Calculated properties

the gas-phase ligand exchange PtH(CH3)(CO)2 + AlH3 → PtH2(CO)2 + AlH2(CH3)
functional: r2SCAN-D4 on a saddle from the learned potential OrbMol-v2
remark: not checked against measurements; DFT didn't confirm this saddle
singlet transition-state energy without ZPE relative to the free reactants: -60.8 kJ/mol

gas-phase oxidative addition Rh(C2H4)Cp + Cl2 → Rh(C2H4)CpCl2
functional: PBE0-D3(BJ) on a saddle from the learned potential OrbMol-v2
remark: not checked against measurements; DFT didn't confirm this saddle
singlet transition-state energy without ZPE relative to the free reactants: -150.4 kJ/mol

gas-phase insertion reaction of SiF2 with Ta(CH3)3Cl2 giving Ta(SiF2CH3)(CH3)2Cl2
functional: ωB97M-V on a saddle from the learned potential OrbMol-v2
remark: not checked against measurements; DFT didn't confirm this saddle
singlet transition-state energy without ZPE relative to the free reactants: -12.6 kJ/mol

gas-phase insertion reaction of SiCl2 with CoCl2 giving Co(SiCl3)Cl
functional: ωB97M-V on a saddle from the learned potential OrbMol-v2
remark: not checked against measurements; DFT didn't confirm this saddle
transition-state electronic energy relative to the separated reactants (quartet path): -80.5 kJ/mol

vapor-phase conversion of MoH2Cl2 and SiH4 into MoH3Cl and SiH3Cl by exchange of ligands
functional: PW6B95-D3(BJ) on a saddle from the learned potential OrbMol-v2
remark: not checked against measurements; DFT didn't confirm this saddle
triplet transition-state electronic energy versus separated reactants: 41.9 kJ/mol